TaN(100) (cubic, clean, distorted), surface Ta atom (bonded to 5 N, and to O of the adsorbate; 0.5 Å below the adsorbate-free surface's top heavy atom; one of 2 alike) beside reacted acetylacetone (enol) (split into C5H7O (on Ta) and OH (on Ta)), coverage 0.65 per nm²; r2SCAN ΔSCF on r2SCAN+rVV10 geometries (remark: its lab check passed, but had no case like this; the thin slab distorts; the surface is metastable, as it has a lower form; the slab is probably too thin, so it may be 0.4 eV off; its calibration, in a metal, may not carry over; other products may be lower); Ta 4f7/2 BE (vs. E<sub>F</sub>, one-point calibration to experiment) 24.12 eV
the aqueous cleavage of the Ge-N bond of Ge(OH)3-NHGeH3 (a cluster model of germanium oxynitride) by HF2⁻, 3 further explicit waters, etchant at 1 mol/L, associative path; LC-ωPBE-D3(BJ)/SMD//B3LYP-D4 (remark: this method missed its lab check; the change with temperature is unreliable); decadic logarithm of the Eyring–Polanyi rate per bond in s⁻¹ at 80 °C with etchant at 1 mol dm⁻³ 6.8
CuAu-I ordered As<sub>2</sub>GaIn, H<sub>i</sub>–Si<sub>Ga</sub> pair, In and Ga in alternate (001) planes (the real alloy is mostly random), charge 0, Cs symmetry, local vibrational mode: the highest of 5, mainly a stretch of Si-H; PBEsol at r2SCAN's lattice; harmonic vibrational frequency (64-site supercell, single k-point) 1827 1/cm
N out-diffusion at the Ta(110) surface, 1.6 N atoms/nm², from its most stable site 2.15 to 4.3 Å deep to that up to 2.15 Å deep; rev-vdW-DF2; overall activation barrier E<sub>a</sub> (not ZPE-corrected) 1.95 eV; ZPE(TS) − ZPE(IS) -0.04 eV; kinetic prefactor (300 °C) 8.5e+12 s⁻¹
Cu2O(100) with 5.6 bridging OH per nm² (a model of copper's native oxide) versus amorphous SiO2 with 4.1 OH per nm², initial uptake of WF6 with no inhibitor, precursor at 10 Pa; transition-state theory on HSE06-D3(BJ)//r2SCAN+rVV10 (no better than guessing on published processes) (remark: r2SCAN+rVV10 missed its lab check on sticking probabilities; first steps on ideal surfaces, not a film's selectivity; one patch of a glass that a learned potential made; the slab has a lower form; this approach missed its lab check on selectivity); log₁₀ of the uptake-rate ratio of oxidized Cu to SiO<sub>2</sub> at 250 °C 1.3; log₁₀ of the uptake-rate ratio of oxidized Cu to SiO<sub>2</sub> at 400 °C 1.2; log₁₀ of the uptake-rate ratio of oxidized Cu to SiO<sub>2</sub> at 550 °C 1.2
β-Si3N4(0001) with 6.0 OH and 6.0 NH per nm², bis(acetylacetonato)dicarbonylruthenium adsorbed, 1.50 nm² cell; ωB97M-V//r2SCAN+rVV10 (remark: not checked against measurements; the slab has a lower form); adsorption energy for molecular (undissociated) adsorption, negative if favourable -0.97 eV
m-HfO<sub>2</sub>, H<sub>i</sub> defect, net spin 0 μB at charge +1 and 1 μB at charge 0, in a metastable form at charge 0; DD-r2SCAN + one-dimensional multiphonon theory with HSE06 coupling (remark: one charge is never the lowest (negative U); from an extrapolated curve; near or past the s-wave limit, so it only shows fast capture; such values missed their lab check badly, and real capture can be far faster); direct multiphonon electron capture cross-section at 300 K, charge state +1 7.9e-13 cm²
the gas-phase dissociative electron attachment e⁻ + WO(OH) → W(OH) + O⁻; PBE0-D3(BJ)//ωB97X-D3(BJ) (remark: not checked against measurements; a ground state's spin is unsure); minimum energy thermochemically required for the reaction at 0 K 6.35 eV
C2H4 adsorbed on Al/Sc-terminated Al3Sc(111) precovered with 13.8 N per nm², 1.16 nm² cell; rev-vdW-DF2 (remark: the surface itself rearranges; the layer rearranges into a lower form than its reference; the layer is metastable); minimum adsorbate–surface C–Al distance 2.04 Å; minimum adsorbate–surface C–Sc distance 2.36 Å; max. C-H bond length (adsorbate) 1.11 Å; d(C–C) in the adsorbate 1.56 Å
NiSi (nickel silicide) in Pnma, (201) facet, outer planes as cut: Ni/Si/Si/Ni at depths of 0.0/0.4/0.6/1.0 Å, axes: 5.2 × 3.4 × 5.6 Å; r2SCAN+rVV10//rev-vdW-DF2 (remark: not checked against measurements); E<sub>surf</sub> 2.52 J/m²
6-atom iron nucleus on the clean TiN(100) surface, lowest heaped or upright form; r2SCAN+rVV10; minimum Fe–Fe distance within the cluster 2.33 Å; nearest-neighbor distance to a surface N atom 1.89 Å; cluster net charge from Bader analysis 0.15 e; total Hirshfeld spin moment of the cluster 18.1 Bohr magnetons; metal–support adhesion energy of the whole cluster, with the free cluster held in its adsorbed shape (positive if bound) 8.30 eV
amorphous-phase SiO<sub>2</sub>, reaction Si-O + H2 → Si-H + H-O of one molecule with one Si-O bond, at one 1.65 Å bond picked for a low transition state, with the attacked Si bonded to 4 O, and the leaving O to 2 Si at an angle of 157° to the bond; transition-state theory on r2SCAN+rVV10 (remark: not checked against measurements; a learned potential made the glass; may be several orders of magnitude too high; no tunnelling or back reaction); log10 rate coefficient (s⁻¹, molecule already at the bond, 25 °C) -20.2; log₁₀ of the pseudo-first-order rate constant per bond in s⁻¹, in equilibrium with gas at 1 bar and 25 °C -27.6
the gas-phase reaction SiMe3(nBu) → SiHMe3 + C4H8, C4H8: 1-butene; ωB97M(2)//PBE0-D3(BJ) (remark: not checked against measurements); ΔH<sub>rxn</sub> at 298 K 120.9 kJ mol⁻¹
amorphous indium zinc oxide with an atomic In:Zn ratio of 1:3, In atom (bonded to 5 O at 2.13 to 2.22 Å), defect-free, quenched sample 1; r2SCAN with semicore states (remark: such values missed their lab check, which had only other elements; a learned potential made the glass); ¹¹⁵In nuclear quadrupole coupling constant (C_Q) 244 MHz
NiAl in Pm-3m, O migration by the interstitial mechanism, at the highest saddle for diffusion in three dimensions, O next to 3 Al and 2 Ni; r²SCAN; closest O-Al contact 1.82 Å; closest O-Ni contact 1.89 Å; shortest distance from O to any Ni site of the undistorted host lattice 1.47 Å; O jump distance 1.00 Å
m-O<sub>2</sub>Zr, H<sub>i</sub> defect, charge -1, C1 symmetry, local vibrational mode: the highest of 3; r²SCAN; fraction of the mode's kinetic energy localized on the defect's H atom 0.97